First-principles data

Task: estimate the GW (G₀W₀@r2SCAN) result for LiMgAlF6 [P321].
Answer: theoretical band gap 13.58 eV

Q: What does r2SCAN+U give for TlTiVF6 [C2/c]?
A: The theoretical band gap is 1.56 eV.

Q: What does HSE06 hybrid DFT give for CoNi5As [P4/mmm]?
A: The theoretical band gap is 0.00 eV.

Q: What does r2SCAN+rVV10 give for Cs2Li2VTe4 [C222]?
A: The theoretical band gap is 0.00 eV.

Q: What does HSE06 hybrid DFT give for BiInS2 [C2/m]?
A: The theoretical band gap is 0.00 eV.

Q: What does HSE06 hybrid DFT give for Sr5Ca3Mn6Fe2O24 [Pm]?
A: The theoretical band gap is 0.00 eV.

Task: estimate the HSE06 hybrid DFT result for Cs3PbZn2F9 [P-3m1].
Answer: theoretical band gap 5.63 eV

Q: What does r2SCAN meta-GGA give for MgPdCm2O6 [P2_1/c]?
A: The theoretical band gap is 1.81 eV.

Q: What does HSE06 hybrid DFT give for Rh2SbAs [Pmn2_1]?
A: The theoretical band gap is 0.00 eV.

Q: What does HSE06 hybrid DFT give for Cs4CeAc3S8 [R-3m]?
A: The theoretical band gap is 3.18 eV.

Q: What does r2SCAN meta-GGA give for MnPd4Al3 [R-3m]?
A: The theoretical band gap is 0.00 eV.

Task: estimate the r2SCAN+rVV10 result for CsSrBr2Cl [P4/mmm].
Answer: theoretical band gap 5.04 eV

Q: What does HSE06 hybrid DFT give for NaSrAlH6 [F-43m]?
A: The theoretical band gap is 3.62 eV.

Q: What does HSE06 hybrid DFT give for RbKRe2O8 [C2/m]?
A: The theoretical band gap is 5.90 eV.

Q: What does HSE06 hybrid DFT give for CsRb3Ag2P2 [Pm]?
A: The theoretical band gap is 1.69 eV.

Task: estimate the r2SCAN+U result for Fe2Cr3O12 [Pbcn].
Answer: theoretical band gap 2.26 eV